DFT results

Task: estimate the optB88-vdW//r2SCAN+rVV10 result for a full inhibitor layer of 3-hexyne (bound by hexyne + H* → C6H11*) on amorphous SiO2 with 4.1 OH per 100 Å² of surface (supercell area 1.45 nm², surface density 3.4 molecules per nm²) (remark: r2SCAN+rVV10 missed its lab check on layers' densities and losses; one patch of a glass that a learned potential made; the layer with a gap isn't in its best packing; the slab has a lower form; this layer may not form).
Answer: re-adsorption reaction energy of the least strongly bound molecule -1.67 eV